Calculated properties

When Cd$_2$ZnSe$_3$ [Cc, monoclinic] is calculated with DFT (LDA) (remark: doubtful: it includes the strain energy of another functional's geometry), the formation enthalpy is -0.56 eV atom⁻¹.
When Sr$_2$Rh [Fm-3m, cubic] is calculated with DFT (LDA), the formation enthalpy is -0.11 eV atom⁻¹.
We ran DFT (LDA) on YCuNiGe$_2$ [I-4m2, tetragonal] (remark: doubtful: it includes the strain energy of another functional's geometry) and found that its formation enthalpy is -0.66 eV atom⁻¹.
When Ga2AlN2As [Imm2] is calculated with PET-OMat-S (machine-learned potential), the formation enthalpy is -0.42 eV atom⁻¹.
We ran r2SCAN+SOC on BaPtCuGe2 [I-4m2] and found that its formation enthalpy is -0.54 eV atom⁻¹.
We ran DFT-r2SCAN on Au$_2$InGaTe$_4$ [I-42m, tetragonal] and found that its formation enthalpy is -0.27 eV atom⁻¹.
When HfZrCN [Pmma] is calculated with DFT-HSE06 (remark: doubtful: it includes the strain energy of another functional's geometry), the formation enthalpy is -1.30 eV atom⁻¹.
We ran vdW-DF on Tl$_3$H$_2$F [I4/mmm, tetragonal] and found that its formation enthalpy is -0.45 eV atom⁻¹.
When Ga$_3$AlN$_3$As [Cm, monoclinic] is calculated with DFT-HSE06 (remark: doubtful: it includes the strain energy of another functional's geometry), the formation enthalpy is -0.45 eV atom⁻¹.
When HfTaNbAl9 [Fmm2] is calculated with MACE-MPA-0 (machine-learned potential), the formation enthalpy is -0.39 eV atom⁻¹.
When AlCo$_2$Ga [Fm-3m, cubic] is calculated with SOGGA, the formation enthalpy is -0.50 eV atom⁻¹.
When Rh$_3$P$_3$I$_5$F [P31m, trigonal] is calculated with PET-MAD-S 1.6+D3(BJ) (machine-learned potential), the formation enthalpy is -0.64 eV atom⁻¹.
We ran MACE-MPA-0 (machine-learned potential) on AuGeAs$_2$ [C2/m, monoclinic] and found that its formation enthalpy is 0.03 eV atom⁻¹.
When Hf$_2$MoRu [P4/mmm, tetragonal] is calculated with vdW-DF2, the formation enthalpy is -0.41 eV atom⁻¹.
When CaHgF$_4$ [P4/nmm, tetragonal] (2:2 superlattice) is calculated with DFT-r2SCAN, the formation enthalpy is -2.93 eV atom⁻¹.
We ran DFT-r2SCAN on ScLaAl$_2$Si$_2$ [P-3m1, trigonal] and found that its formation enthalpy is -0.59 eV atom⁻¹.
When Nb$_4$MoN$_5$ [Amm2, orthorhombic] is calculated with SCAN+rVV10 (remark: doubtful: it includes the strain energy of another functional's geometry), the formation enthalpy is -1.24 eV atom⁻¹.
We ran DFT-r2SCAN on Na3Cl2Br [P-3m1] and found that its formation enthalpy is -2.03 eV atom⁻¹.
When Pb$_4$STe$_3$ [R3m, rhombohedral] is calculated with GAM (remark: doubtful: it includes the strain energy of another functional's geometry), the formation enthalpy is -0.22 eV atom⁻¹.
We ran PET-OMat-S (machine-learned potential) on Zn$_3$CdSeS$_2$Te [Cm, monoclinic] and found that its formation enthalpy is -0.65 eV atom⁻¹.
We ran SCAN on BaPbTe$_2$ [R3m, rhombohedral] and found that its formation enthalpy is -1.13 eV atom⁻¹.
We ran DFT-HSE06 on Ca$_6$GeO$_8$ [Fm-3m, cubic] and found that its formation enthalpy is -2.80 eV atom⁻¹.
When MgTaNi2 [Fm-3m] is calculated with r2SCAN+rVV10 (remark: doubtful: it includes the strain energy of another functional's geometry), the formation enthalpy is -0.14 eV atom⁻¹.
We ran DFT-HSE06 on BaZnCu [P-6m2, hexagonal] and found that its formation enthalpy is -0.10 eV atom⁻¹.
We ran DFT-HSE06 on Pb$_3$Ge$_3$S$_2$Se$_2$Te$_2$ [Cm, monoclinic] and found that its formation enthalpy is -0.30 eV atom⁻¹.
When MgCdZnTe$_3$ [Imm2, orthorhombic] is calculated with DFT-r2SCAN, the formation enthalpy is -0.72 eV atom⁻¹.
We ran rVV10 on Ti3Ru [Fm-3m] (remark: doubtful) and found that its formation enthalpy is -0.28 eV atom⁻¹.
When Zr3TiBi2P2 [P3m1] is calculated with DFT (LDA), the formation enthalpy is -1.04 eV atom⁻¹.
We ran MS-PBEl on Cd$_2$Hg$_2$ZnS$_5$ [Imm2, orthorhombic] (remark: doubtful: the cell isn't fully relaxed) and found that its formation enthalpy is -0.40 eV atom⁻¹.
We ran RPA@r2SCAN on cubic antiperovskite Ca$_3$SnO and found that its formation enthalpy is -1.75 eV atom⁻¹.
When PtN2O2 [R-3m] is calculated with rVV10 (remark: doubtful: it relaxed to a cell whose proportions differ from the given one's by over 8%), the formation enthalpy is -0.38 eV atom⁻¹.
We ran DFT-PBEsol on Ga$_4$AlN$_3$As$_2$ [Imm2, orthorhombic] and found that its formation enthalpy is -0.41 eV atom⁻¹.